According to DFT-HSE06, a Si-on-Al substitution neighboring an Y-on-Al substitution in AlN (charge 0, spin 1/2, about C1 symmetry, nucleus: N with 1 Si at 1.82 Å and 3 Al at 1.90 to 1.93 Å, 1.82 Å from the atom with the most spin) has a ¹⁴N A-tensor eigenvalue of smallest magnitude of 32.0 MHz, an intermediate-magnitude principal value of the ¹⁴N hyperfine tensor of 32.2 MHz, a largest-magnitude principal value of the ¹⁴N hyperfine tensor of 37.1 MHz and a part of the ¹⁴N hyperfine constant a_iso due to core-electron spin polarization of -0.88 MHz.
According to DFT-HSE06, a Ca-on-Ga substitution neighboring a Si-on-Ga substitution in GaN (charge +1, spin 1/2, about C1 symmetry, nucleus: N with 3 Ga at 1.96 to 1.98 Å and 1 Ca at 2.26 Å, with the most spin) has a ¹⁴N A-tensor eigenvalue of smallest magnitude of -7.80 MHz, an intermediate-magnitude principal value of the ¹⁴N hyperfine tensor of -7.86 MHz, a largest-magnitude principal value of the ¹⁴N hyperfine tensor of 100 MHz and a part of the ¹⁴N hyperfine constant a_iso due to core-electron spin polarization of -36.7 MHz.
According to DFT-HSE06, antisite B on the N sublattice neighboring antisite N on the B sublattice in h-BN in P63/mmc (at the measured lattice, charge +1, spin 1/2, about Cs symmetry, nucleus: N with 3 B at 1.44 to 1.50 Å, 2.65 Å from the atom with the most spin) has a ¹⁴N A-tensor eigenvalue of smallest magnitude of -0.20 MHz, an intermediate-magnitude principal value of the ¹⁴N hyperfine tensor of -0.52 MHz, a largest-magnitude principal value of the ¹⁴N hyperfine tensor of 7.28 MHz and a part of the ¹⁴N hyperfine constant a_iso due to core-electron spin polarization of -2.65 MHz.
According to DFT-HSE06, a C-on-Si substitution neighboring a Hf-on-Si substitution in beta-Si3N4 (charge +1, spin 1/2, about C1 symmetry, nucleus: N with 2 Si at 1.70 to 1.71 Å and 1 Hf at 1.99 Å, 2.67 Å from the atom with the most spin) has a ¹⁴N A-tensor eigenvalue of smallest magnitude of 3.91 MHz, an intermediate-magnitude principal value of the ¹⁴N hyperfine tensor of 4.00 MHz, a largest-magnitude principal value of the ¹⁴N hyperfine tensor of 23.3 MHz and a part of the ¹⁴N hyperfine constant a_iso due to core-electron spin polarization of -6.25 MHz.